First-principles data

* FeSb (iron antimonide) (P63/mmc): PBE (remark: doubtful) density 8.623 g/cc, average nearest-neighbor distance 2.560 Å, lattice constant a 3.968 Å, cell parameter along the c axis 5.017 Å, mean bond length between the Sb site and its 6 nearest neighbours 2.612 Å; vs measured: density 8.05 g/cm³ (hexagonal, X-ray diffraction), a = 4.072, c = 5.14 Å (NiAs type, 298 K)
* SnZn5S6 (tin zinc sulfide) (P3m1): PBEsol density 4.234 g/cc, average nearest-neighbor distance 2.348 Å, lattice constant a 3.805 Å, cell parameter along the c axis 19.96 Å, mean bond length between the Sn site and its 4 nearest neighbours 2.759 Å
* CuAgBrI (R3m): PBE density 5.266 g/cc, average nearest-neighbor distance 2.600 Å, lattice constant a 4.363 Å, cell parameter along the c axis 21.71 Å
* TaSi3C4 (P3m1): PBEsol density 5.756 g/cc, average nearest-neighbor distance 1.921 Å, lattice constant a 3.137 Å, cell parameter along the c axis 10.61 Å, mean bond length between the Ta site and its 4 nearest neighbours 2.064 Å